With r2SCAN+rVV10, we obtain for La10S19 (P42/n) a magnetic moment of 0.00 μB/atom. With DFT-r2SCAN, we obtain for GeNiV(210) (Pnma) (remark: on (210), C next to V, H to Ni and V) an energy of CH4's fragments side by side in r2SCAN of -0.03 eV. Calculations on GaLaTe₂ (Cmcm) with r2SCAN, harmonic yield a lowest optical phonon at Γ (negative if imaginary) by r2SCAN of 31 cm⁻¹, a highest phonon at Γ without the LO shift by r2SCAN of 294 cm⁻¹, a lowest phonon among the waves that double the cell (negative if imaginary) by r2SCAN of 19 cm⁻¹, a most imaginary phonon (negative, or 0 if there is none) by r2SCAN of 0 cm⁻¹, a top of the phonon spectrum by r2SCAN of 296 cm⁻¹ and a mean phonon frequency by r2SCAN of 108 cm⁻¹. Calculations on B_C in carbon subsulfide (Cmce) with r2SCAN+rVV10, against HSE06's band edges yield a defect's deepest level, from the nearer band edge of 1.13 eV, a defect's donor level, below the conduction-band bottom of 2.10 eV and a dopant acceptor level above the valence-band top of 1.31 eV. With r2SCAN+rVV10, we obtain for CaEr₂Te₄ (P2/m) (remark: 4f moments left out) a magnetic moment of 0.00 μB/atom. Calculations on CaGd2Ni2Sn7 (Cmmm) with DFT-r2SCAN yield a volume of 23.4 Å³/atom. Calculations on AlMn₅ (P3̄m1) with r2SCAN, harmonic yield a lowest optical phonon at Γ (negative if imaginary) by r2SCAN of 72 cm⁻¹, a highest phonon at Γ without the LO shift by r2SCAN of 327 cm⁻¹, a lowest phonon among the waves that double the cell (negative if imaginary) by r2SCAN of 35 cm⁻¹, a most imaginary phonon (negative, or 0 if there is none) by r2SCAN of 0 cm⁻¹, a top of the phonon spectrum by r2SCAN of 336 cm⁻¹ and a mean phonon frequency by r2SCAN of 179 cm⁻¹. With DFT-PBEsol, we obtain for GeY₂ (P6̄2m) a bulk modulus of 67 GPa. With the study of doping limits (r2SCAN, against HSE06's band edges), we obtain for O₆SnSrTe (P312) a n-type doping limit below the conduction-band bottom of 0.08 eV, a p-type doping limit above the valence-band top of 1.91 eV and a lower doping limit of 0.08 eV. Calculations on Ba3Hg8Sn3 (Immm) with DFT-r2SCAN yield a shear modulus of 13 GPa and a Young's modulus of 35 GPa. Calculations on CaMg₃₀O₃₂Ti (P4/mmm) with r2SCAN+U (remark: the magnetic order is undecided) yield a magnetic moment of 0.03 μB/atom. With DFT-r2SCAN, we obtain for BeTaZn(121) (Imma) a surface energy of 2.45 J/m2.